Calculated properties

* low-density non-crystalline InGaZnO4 (mass density 4.75 g/cm³), O atom (neighbours Zn at 1.89 Å (which has 3 O), Ga at 1.92 Å (4 O), Ga at 2.13 Å (5 O), In at 2.22 Å (5 O); 1.81 Å from the defect) at an O vacancy (charge +2; the missing O was bonded to 1 In, 1 Ga and 2 Zn; nearest metals Zn at 2.0 Å, Ga at 2.1 Å, Zn at 2.1 Å, In at 2.9 Å and Zn at 3.1 Å), spectral broadening 1 eV, measured ZnO peak used as the energy calibration standard: r2SCAN with half a core hole (remark: not checked against measurements; a learned potential made the glass) peak cross-section of the O K-edge absorption (1st of 4 peaks) 1.24 Mb, peak cross-section of the O K-edge absorption (2nd of 4 peaks) 0.97 Mb, peak cross-section of the O K-edge absorption (3rd of 4 peaks) 0.93 Mb, peak cross-section of the O K-edge absorption (4th of 4 peaks) 0.60 Mb